Sc₂S (space group P4/nmm), +0.75% (100) biaxial strain
functional: PET-OMat-S (machine-learned potential)
lowest optical phonon at the zone centre (negative if imaginary): 89.15 cm⁻¹